Co in an interstitial position in wurtzite GaN (charge +2, spin 3/2, about C3v symmetry, nucleus: Ga with 4 N at 1.94 to 1.98 Å, 3.82 Å from the atom with the most spin, mean of 3 alike) was studied in HSE06 (remark: the isotropic part lacks core polarization), where its smallest-magnitude principal value of the ⁶⁹Ga hyperfine tensor equals -0.03 MHz, its middle principal value of A(⁶⁹Ga) by magnitude equals -1.04 MHz and its principal value of A(⁶⁹Ga) with the greatest magnitude equals -1.54 MHz.